DFT results

[ωB97M-V//ωB97X-D3(BJ)] gas-phase dissociation Cu(acac)⁺ → Cu⁺ + acac, acac: acetylacetonato (remark: not checked against measurements; the double hybrid and the other functionals disagree): dissociation energy D_0 = 3.37 eV
[HSE06 on r2SCAN geometries] Ga2O3 in the amorphous state, O atom (bonded to 3 Ga at 1.80 to 2.02 Å), defect-free, quenched sample 1 (remark: such values missed their lab check; a learned potential made the glass; the sign means little, as η is near 1): ¹⁷O C_Q = 5.44 MHz
[CCSD(T)//ωB97X-D3(BJ)] gaseous GeH(OH)2, name: hydridodihydroxogermanium (remark: not checked against measurements): vertical ionization energy = 8.57 eV, adiabatic IE = 7.41 eV, vertical EA = 1.17 eV, adiabatic electron affinity EA_ad = 1.95 eV, E(neutral) − E(anion) at the anion's equilibrium geometry = 2.67 eV
[transition-state theory on PBEsol] individual ruthenium adatom on a two-monolayer pseudomorphic nickel film on Cu(111) (remark: not checked against measurements; the added element's arrangement is assumed; only a scale, as the barrier is under 3 kT): hopping rate per path in the easiest direction at 250 °C = 2e+11 s⁻¹, hopping rate per path in the easiest direction at 400 °C = 3.6e+11 s⁻¹
[r2SCAN-D4//ωB97X-D3(BJ)] gas-phase ion-pair formation e⁻ + InMe2(NiPr2) → InMe2⁻ + NiPr2⁺ (rearranged) + e⁻ (remark: not checked against measurements): thermochemical threshold at 0 K = 6.47 eV
[r2SCAN+SOC] CaGaGe in P63/mmc, hexagonal, r2SCAN structure: a-axis ρ₀λ figure of merit in the constant-mean-free-path approximation = 65.4 ×10⁻¹⁶ Ω m², ρ₀λ product along c (constant mean free path approximation) = 27.3 ×10⁻¹⁶ Ω m², resistivity scaling figure of merit ρλ (constant-λ approximation, from orientation-averaged σ) = 44.7 ×10⁻¹⁶ Ω m²
[transition-state theory on r2SCAN+rVV10] methylated a-SiO2 representing SiOCH, with surface densities of 2.8 nm⁻² for Si-CH3 and 1.4 nm⁻² for OH, reaction C-H* + RuO4 → C-(RuO4·H)* at a full inhibitor layer of octylphosphonic acid (bound by OctPO3H2 + OH* → PC8H18O3* + H2O; 0.7 per nm²), 1.45 nm² cell, gas at 10 Pa (remark: not checked against measurements; an unconfirmed saddle; one patch of a glass that a learned potential made; the slab may have a lower form; with estimated vibrations): log₁₀ of the Arrhenius prefactor for the surface reaction starting from the adsorbed state, in s⁻¹, at 250 °C = 11.5, log10 k_fwd (k_fwd in s⁻¹, adsorbed reactant) at 250 °C = 0.6
[DD-PBE0 on HSE06 geometries] diamond cubic Si in Fd-3m, B on Si's site next to In on Si's site, charge -1, spin 1/2, about C3v symmetry, nucleus: Si with 4 Si at 2.36 Å, 6.33 Å from the atom with the most spin, mean of 3 alike: net unpaired spin inside the atomic Voronoi polyhedron = 0.009 electrons
[PBE0-D3(BJ)] gaseous Si(nPr)(NMe2)3: d(Si-C), centre to ligand = 1.876 angstrom, d(Si-N), centre to ligand = 1.727 angstrom, intrinsic atomic orbital charge on the central Si = 1.41 e, atoms-in-molecules (AIM) charge of the central Si atom = 3.07 e
[RPA on r2SCAN's orbitals] Li_i in amorphous Si2N2O, charge +1, mean over cells (remark: not checked against measurements; a learned potential made the glass; may be too low, as a lower state was found; the guest binds to a flaw of the glass in some cells; from 1 of 3 cells): change in the 10 Å migration barrier from the lowest site, relative to r2SCAN = 0.00 eV
[RPBE on r2SCAN geometries] Al on Ru's site in amorphous Ru50Ta50, mean over sites (remark: not checked against measurements; a learned potential made the glass; only 2 sites gave a value): E_f of the substitutional defect relative to bulk Al and bulk Ru = -0.58 eV
[optB88-vdW//rev-vdW-DF2] SiN(C(CH3)(NCH(CH3)2))(CH(CH3)2) adsorbed on Co(0001) (remark: the same calculation in rev-vdW-DF2 missed its lab check): formation energy referenced to gas-phase CH4, NH3, SiH4 and H2 = 4.54 eV